First-principles data

Within r2SCAN, a Ga atom (bonded to 4 O; 2.71 Å from the defect) at interstitial H (charge -1; as a hydroxyl; nearest metals Zn at 2.5 Å, Ga at 2.7 Å, Ga at 2.8 Å, Zn at 2.8 Å and In at 2.9 Å) in a-InGaZnO4 (cooling rate 3 K/ps) (remark: such values missed their lab check; a learned potential made the glass; metals trap two of the electrons, and in HSE06 such forms are almost never as stable as charge +1) is found to have a quadrupole coupling C_Q of ⁷¹Ga of 26.4 MHz and a field-gradient asymmetry η of 0.64.
Within LAK on r2SCAN geometries, a Ga atom (bonded to 4 O; 4.00 Å from the defect) at interstitial H (charge +1; as a hydroxyl; nearest metals Ga at 2.3 Å, Ga at 2.5 Å, Zn at 2.6 Å, In at 2.7 Å and Zn at 3.2 Å) in a-In–Ga–Zn–O with cation ratio In:Ga:Zn = 2:2:1 (remark: such values missed their lab check; a learned potential made the glass) is found to have a quadrupole coupling C_Q of ⁷¹Ga of -10.9 MHz.
A Ga atom (bonded to 4 O at 1.81 to 1.90 Å) in amorphous Ga2O3 (sample 2, generated by quenching, no defect introduced) was studied in r2SCAN (remark: such values missed their lab check; a learned potential made the glass), where its quadrupole coupling C_Q of ⁷¹Ga equals 26.8 MHz and its field-gradient asymmetry η equals 0.20.
Within HSE06 on r2SCAN geometries, a Ga atom (bonded to 5 O; to 6 O without the defect; 3.37 Å from the defect) at an O vacancy holding one H (charge -1; as H on metal; the missing O was bonded to 3 In and 1 Ga; nearest metals In at 2.0 Å, Ga at 2.1 Å, In at 2.2 Å, In at 2.4 Å and Ga at 3.2 Å) in amorphous In-Ga oxide (In:Ga = 1:1) (remark: such values missed their lab check; a learned potential made the glass; it may ionize in a larger cell; metals trap two of the electrons, and in HSE06 such forms are almost never as stable as charge +1) is found to have a quadrupole coupling C_Q of ⁷¹Ga of 17.2 MHz.
A Ga atom (bonded to 4 O; 3.81 Å from the defect) at interstitial H (charge +1; as a hydroxyl; nearest metals Zn at 2.3 Å, Zn at 2.4 Å, Zn at 2.4 Å, Zn at 2.6 Å and Zn at 2.7 Å) in a-In–Ga–Zn–O with cation ratio In:Ga:Zn = 1:1:4 was studied in HSE06 on r2SCAN geometries (remark: such values missed their lab check; a learned potential made the glass; includes a lasting rearrangement of the glass), where its quadrupole coupling C_Q of ⁷¹Ga equals -25.9 MHz.
Within HSE06 on r2SCAN geometries, a Ga atom (bonded to 5 O; 3.50 Å from the defect) at interstitial H (charge -1; as H on metal; nearest metals Ga at 1.7 Å, Ga at 1.8 Å, Ga at 2.3 Å, Ga at 2.8 Å and In at 3.3 Å) in a-In-Ga-O (cation ratio In:Ga = 1:5) (remark: such values missed their lab check; a learned potential made the glass; usually not the lowest form at this charge) is found to have a quadrupole coupling C_Q of ⁷¹Ga of 8.5 MHz.